TaMoTe$_{4}$ (No. 31) by optB86b-vdW -> ρ 8.44 g/cm³, energy above the lowest-energy combination of other phases 4 meV atom⁻¹, DOS(E$_{F}$) 0.40 per eV per atom
Li$_{4}$Ti$_{5}$V$_{3}$O$_{16}$ (No. 8) by r2SCAN+U -> calculated band gap 0.66 eV